{"compound": "tetragonal CdGa₂GeAs₄", "space_group": "I-42m, No. 121", "method": "TASK", "electron band mass [m_0]": 0.06}